At the DFT (PBEsol) level, SnInPt (Pmmn) (remark: without LO-TO splitting) shows a highest zone-center phonon frequency of 171 cm-1.
At the PET-OMat-S (machine-learned potential) level, Cu₃Co (Fm-3m) (remark: without LO-TO splitting) shows a highest zone-center phonon frequency of 246 cm-1.
At the PET-OMat-S+D3(BJ) (machine-learned potential) level, Hf2SSe3 (P-3m1) (remark: without LO-TO splitting) shows a highest zone-center phonon frequency of 288 cm-1.
According to PBE+D3(BJ), NbOSe (P6₃mc) (remark: without LO-TO splitting) has a highest zone-center phonon frequency of 462 cm-1.
At the SevenNet-0 (machine-learned potential) level, Cu₃AgPt (R3m) (remark: without LO-TO splitting) shows a highest zone-center phonon frequency of 228 cm-1.
At the DFT (PBEsol) level, AgCo (P6₃/mmc) (remark: without LO-TO splitting) shows a highest zone-center phonon frequency of 233 cm-1.
At the DFT (PBE) level, SnNiCuAg (F-43m) (remark: without LO-TO splitting) shows a highest zone-center phonon frequency of 173 cm-1.
At the DFT (PBEsol) level, LiSbTe₂ (P-42₁m) (remark: without LO-TO splitting) shows a highest zone-center phonon frequency of 306 cm-1.
At the PBEsol+D3 level, ordered HgS₀.₅Se₀.₅ (P3m1) (remark: without LO-TO splitting) shows a highest zone-center phonon frequency of 265 cm-1.
According to DFT (PBEsol), Mo₂WTaSi₈ (Cmm2) (remark: without LO-TO splitting) has a highest zone-center phonon frequency of 418 cm-1.
At the SevenNet-0 (machine-learned potential) level, WTa₂Si₆ (C222) (remark: without LO-TO splitting) shows a highest zone-center phonon frequency of 376 cm-1.
According to MACE-MPA-0 (machine-learned potential), LuNbO4 (P21) (remark: without LO-TO splitting) has a highest zone-center phonon frequency of 733 cm-1.
At the DFT (PBE) level, Li2PdH4 (I4/mmm) (remark: without LO-TO splitting) shows a highest zone-center phonon frequency of 1871 cm-1.
According to DFT (PBEsol), NbTi₂N₃ (P-3m1) (remark: without LO-TO splitting) has a highest zone-center phonon frequency of 599 cm-1.
At the DFT (PBEsol) level, MoTaC₂ (P-6m2) (remark: without LO-TO splitting) shows a highest zone-center phonon frequency of 730 cm-1.
At the SevenNet-0 (machine-learned potential) level, Fe2CoCu (Pmmm) (remark: doubtful: it relaxed to a cell whose proportions differ from the given one's by over 8%; without LO-TO splitting) shows a highest zone-center phonon frequency of 244 cm-1.